Formula & Space group & Method & Result \\
\hline
Sr3Ni2Cu4P6 & #71 & r2SCAN meta-GGA & shear modulus 50 GPa; Young modulus 126 GPa \\
Li4NiSb2O8 & #14 & r2SCAN+U & bulk elastic modulus 43 GPa \\
La3AlO6 & Cmc21 & DD-r2SCANH with spin-orbit coupling & theoretical electronic band gap 6.90 eV \\
La4Ce7O20 & P-1 & r2SCAN meta-GGA & ρ 6.59 g/cc; ΔE vs. competing phases -8 meV/atom; cohesive energy Ec 6.95 eV/atom \\